First-principles data

Compound & Symmetry & Case & Functional & Remark & Result & expt. \\
\hline
diamond cubic Si & Fd-3m & (311) surface, 9.8 Å film, hydrogen-capped & GW (G0W0 from r2SCAN) & - & theoretical minimum direct band gap 2.611 eV & bulk Si (diamond, Fd-3m): smallest direct gap = 3.4 eV (approximate) \\
monoclinic CaYAgS3 & P21/m, no. 11 & - & PBEsol & - & theoretical E_gap 0.8 eV & - \\
tetragonal BeNaAgSnSe4 & I-4, no. 82 & - & MS0 & - & volume 25 A^3/atom & - \\
Ti3Te4 & - & slab model of the (110) surface, approx. thickness 7 Å, Se instead of the outermost Te & PBEsol & - & work function 4.5 eV & - \\
CdZn4Te5 & I-4 & (100) surface, 9.7 Å film & r²SCAN & - & E_vac − E_VBM 5.5 eV & - \\
cubic ZnCr2Te4 & Fd-3m, no. 227 & neutral Zn self-interstitial (Zn_i), vs. pure elements, 28 atoms/cell & PBEsol & - & defect formation enthalpy ΔHf 1.3 eV & - \\
rhombohedral ordered In0.25Al0.75Sb & R3m, no. 160 & (11-20) surface, slab thickness = 11.1 Å & N12 & - & electron affinity 3.8 eV & - \\
tetragonal Cs2PdCuCl6 & I4/mmm, no. 139 & neutral Cl vacancy (V_Cl) (next to 1 Cu and 1 Pd), vs. pure elements, 30 atoms/cell & HSE06 & doubtful: it includes the strain energy of another functional's geometry & defect formation enthalpy ΔHf 0.8 eV & - \\
monoclinic Y2C3N6 & C2/m, no. 12 & Ge dopant on a C site (Ge_C) (site 1 of 2), substitution level 1/9 & HSE06 & - & lattice parameter along the a axis 14.33 Å; lattice parameter b 3.753 Å; cell parameter along the c axis 5.328 Å; mean distance between the dopant and its 2 nearest neighbours 1.667 Å; volume change per atom 1.798 % & - \\
cubic YLuF6 & Fm-3m, no. 225 & neutral F vacancy (V_F), periodic cell with 32 atoms & PBEsol & - & mean outward relaxation of the nearest neighbours around the defect -0.021 Å; maximum host-atom displacement 0.039 Å & - \\
ferroelectric LiNbO3 & R3c, no. 161 & La dopant on a Nb site (La_Nb), substitution level 1/8 & r2SCAN+D3(BJ) & doubtful: it includes the strain energy of another functional's geometry & energy of substitution 4.6 eV & - \\
orthorhombic FeSi2 & - & Be dopant on a Si site (Be_Si) (site 2 of 2), substitution level 1/16 & r²SCAN & - & lattice parameter along the a axis 9.767 Å; lattice parameter b 7.714 Å; cell parameter along the c axis 7.752 Å; mean distance between the dopant and its 9 nearest neighbours 2.411 Å; volume change per atom -0.411 % & - \\
tetragonal Cs2PtHgBr6 & I4/mmm, no. 139 & - & HSE06 & - & theoretical E_gap 2.0 eV & - \\
orthorhombic Zn2GaNO2 & Cmc21, no. 36 & (100) surface, slab thickness = 9.6 Å & HSE06 & - & electron affinity 3.4 eV & - \\
tetragonal Ba2Cu4SnSb3 & P-4m2, no. 115 & - & PBEsol & - & DOS within ~0.4 eV of EF 0.332 states/eV per atom & - \\
rhombohedral ordered CaAl1.5Ga0.5B2O7 & R3, no. 146 & - & PBEsol & - & heat of formation -2.8 eV/atom & - \\
monoclinic ordered PbS0.75Se0.25 & P21/m, no. 11 & (010) surface, slab thickness = 4.2 Å & r²SCAN & - & electron affinity 3.0 eV & - \\
LaYBi2 & R-3m & Ge substituting for Bi, 1 in 14 & LDA & doubtful: it includes the strain energy of another functional's geometry & energy of substitution 0.7 eV & - \\
orthorhombic TaNb2Mo3 & Cmmm, no. 65 & - & HISS+SOC & - & DOS within ~0.2 eV of EF 0.619 states/eV per atom & - \\
monoclinic Zr3Ru2Si4 & C2/m, no. 12 & (010) surface, slab thickness = 8.0 Å & PBEsol & - & work function 4.4 eV & - \\
WCr & - & slab model of the (001) surface, approx. thickness 12 Å, V instead of the outermost W & MS-PBEl & doubtful & work function 3.4 eV & - \\
hexagonal TiCoSi & P-62m, no. 189 & Li dopant on a Co site (Li_Co), substitution level 1/9 & LDA & doubtful: it includes the strain energy of another functional's geometry & energy of substitution 1.4 eV & - \\
Zr6VGa2 & - & slab model of the (10-10) surface, ~13 Å thick, indexed on the ordered crystal's axes, outermost Ga replaced by Sn & HISS & - & DOS within ~0.2 eV of EF 0.719 states/eV per atom & - \\
tetragonal YLu3Cu4C4 & I-42m, no. 121 & - & PET-OMat-S (machine-learned potential) & - & transverse acoustic velocity vT in polycrystalline form 2.692 km s⁻¹; elastic-constant Debye temperature TD 360.4 K & - \\
Hf4ZnGaN2 & P-6m2 & Hg substituting for Zn, 1 in 4 & HSE06 & - & energy of substitution -0.2 eV & - \\
cubic RhPdAgIn & F-43m, no. 216 & - & PBEsol & - & heat of formation -0.3 eV/atom & - \\
CuAlSTe & Cc & (010) surface, 15.9 Å film & N12 & doubtful: it includes the strain energy of another functional's geometry & specific surface energy 0.3 J m⁻² & - \\
tetragonal NiAl2O4 & I41/amd, no. 141 & H dopant on an O site (H_O), substitution level 1/16 & PBEsol & - & energy of substitution 3.9 eV & - \\
Mg2Sn2P3As & C2 & In substituting for Mg, 1 in 12 & SevenNet-0 (machine-learned potential) & - & energy of substitution 0.6 eV & - \\
orthorhombic Cu2SnS2Se & Cmc21, no. 36 & - & PBEsol & - & volume 21 A^3/atom & - \\
tetragonal TiPdNiAu & I-4m2, no. 119 & - & HSE06 & - & theoretical E_gap 0.0 eV & - \\
tetragonal SrInAlTe4 & P4/nbm, no. 125 & - & PBEsol & - & lowest zone-center optical phonon frequency (negative if imaginary) 39.26 cm^-1 & - \\